crystal; system; functional; remark; Maxwellian EII rate coefficient at kT_e = 2 eV [m³/s]; Maxwellian EII rate coefficient at kT_e = 3 eV [m³/s]; Maxwellian EII rate coefficient at kT_e = 5 eV [m³/s]; Maxwellian EII rate coefficient at kT_e = 10 eV [m³/s]
gaseous NClBr; name: bromochloronitrogen; binary-encounter-Bethe (BEB) theory on Hartree-Fock orbitals with an ωB97M-V threshold; not checked against measurements; 2.1e-16; 1.8e-15; 1.2e-14; 6e-14
gaseous SiMe2(CF3); name: dimethyl(trifluoromethyl)silicon; binary-encounter-Bethe (BEB) theory on Hartree-Fock orbitals with an ωB97M-V threshold; not checked against measurements; 3.1e-16; 2e-15; 1.3e-14; 7.2e-14
gaseous SI; name: sulfur monoiodide; binary-encounter-Bethe (BEB) theory on Hartree-Fock orbitals with an ωB97M-V threshold; not checked against measurements; 4.1e-16; 2.9e-15; 1.7e-14; 7.5e-14
gaseous Ag(CO); name: carbonylsilver; binary-encounter-Bethe (BEB) theory on Hartree-Fock orbitals with an ωB97M-V threshold; "not checked against measurements; Hartree-Fock's electronic state may differ from DFT's"; 9.2e-16; 4e-15; 1.6e-14; 6.2e-14
gaseous CuCp(C2Me2); name: (2-butyne)(cyclopentadienyl)copper; binary-encounter-Bethe (BEB) theory on Hartree-Fock orbitals with an ωB97M-V threshold; "not checked against measurements; Hartree-Fock's electronic state may differ from DFT's"; 1.6e-15; 7.7e-15; 3.5e-14; 1.6e-13
gaseous InO(OH); name: hydroxooxoindium; binary-encounter-Bethe (BEB) theory on Hartree-Fock orbitals with an ωB97M-V threshold; not checked against measurements; 2.8e-16; 2e-15; 1.1e-14; 5.3e-14
gaseous Ru(CO)3(py); name: tricarbonyl(pyridine)ruthenium; binary-encounter-Bethe (BEB) theory on Hartree-Fock orbitals with an ωB97M-V threshold; "not checked against measurements; Hartree-Fock's electronic state may differ from DFT's"; 1.1e-15; 6.6e-15; 3.5e-14; 1.7e-13
gaseous TeCl(NCO); name: chloro(isocyanato)tellurium; binary-encounter-Bethe (BEB) theory on Hartree-Fock orbitals with an ωB97M-V threshold; not checked against measurements; 4.1e-16; 2.8e-15; 1.6e-14; 8e-14